Mg₄HfZr₃Cu₃AgIn₄ (space group #160) by r2SCAN => density 7.038 g cm⁻³, mean distance to the closest neighbouring atom 2.879 angstrom, a 9.555 angstrom, lattice constant c 11.70 angstrom, mean interatomic distance between hafnium and its 14 nearest neighbouring atoms 3.092 angstrom, mean interatomic distance between zirconium and its 14 nearest neighbouring atoms 3.130 angstrom
LuSc₅Hf₂N₈ (space group #71) by r2SCAN => density 7.728 g cm⁻³, mean distance to the closest neighbouring atom 2.244 angstrom, a 6.412 angstrom, b-axis lattice constant 6.424 angstrom, lattice constant c 9.064 angstrom, mean interatomic distance between scandium and its 6 nearest neighbouring atoms 2.274 angstrom
Sc₁₀Sb₃As₅Se₂ (space group #6) by r2SCAN => density 5.089 g cm⁻³, mean distance to the closest neighbouring atom 2.733 angstrom, a 8.835 angstrom, b-axis lattice constant 5.617 angstrom, lattice constant c 8.860 angstrom, angle β between the conventional lattice vectors a and c 90.10 degrees
MnPdNi₄ (space group #2) by PBEsol => density 9.505 g cm⁻³, mean distance to the closest neighbouring atom 2.463 angstrom, mean interatomic distance between manganese and its 12 nearest neighbouring atoms 2.552 angstrom
Sc₂Sb₂Se₃S₃ (space group #6) by HSE06+D3 => density 4.407 g cm⁻³, mean distance to the closest neighbouring atom 2.588 angstrom, a 6.880 angstrom, b-axis lattice constant 3.807 angstrom, lattice constant c 9.589 angstrom, angle β between the conventional lattice vectors a and c 90.93 degrees
Li₂RaGeTe₂Se₂ (space group #42) by HSE06 => density 5.036 g cm⁻³, mean distance to the closest neighbouring atom 2.656 angstrom, a 10.08 angstrom, b-axis lattice constant 10.68 angstrom, lattice constant c 8.891 angstrom, mean interatomic distance between selenium and its 3 nearest neighbouring atoms 2.640 angstrom
Cd2Hg2MgZn5Se10 (space group Pm) by PBEsol => density 5.828 g cm⁻³, mean distance to the closest neighbouring atom 2.505 angstrom, a 7.158 angstrom, b-axis lattice constant 4.136 angstrom, lattice constant c 17.17 angstrom, angle β between the conventional lattice vectors a and c 98.00 degrees
Ta₂V₄RhNi (space group #6) by r2SCAN => density 10.62 g cm⁻³, mean distance to the closest neighbouring atom 2.471 angstrom, a 4.851 angstrom, b-axis lattice constant 4.806 angstrom, lattice constant c 4.878 angstrom, angle β between the conventional lattice vectors a and c 90.29 degrees
SrMg5Te2Se4 (space group C2) by HSE06 => density 4.506 g cm⁻³, mean distance to the closest neighbouring atom 2.774 angstrom, a 7.052 angstrom, b-axis lattice constant 12.26 angstrom, lattice constant c 7.039 angstrom, angle β between the conventional lattice vectors a and c 109.2 degrees
Cu2CdSiO4 (space group Pmn21) by r2SCAN => density 5.789 g cm⁻³, mean distance to the closest neighbouring atom 1.794 angstrom, a 6.457 angstrom, b-axis lattice constant 5.222 angstrom, lattice constant c 5.641 angstrom, mean interatomic distance between cadmium and its 3 nearest neighbouring atoms 2.219 angstrom
SnGe₃Te₄ (space group #38) by r²SCAN+rVV10 => density 6.185 g cm⁻³, mean distance to the closest neighbouring atom 2.816 angstrom, a 6.041 angstrom, b-axis lattice constant 6.053 angstrom, lattice constant c 12.44 angstrom, mean interatomic distance between germanium and its 6 nearest neighbouring atoms 3.021 angstrom
Sr₂NiF₆ (space group #164) by HSE06 => density 5.005 g cm⁻³, mean distance to the closest neighbouring atom 2.125 angstrom, a 5.650 angstrom, lattice constant c 4.175 angstrom, mean interatomic distance between strontium and its 12 nearest neighbouring atoms 2.709 angstrom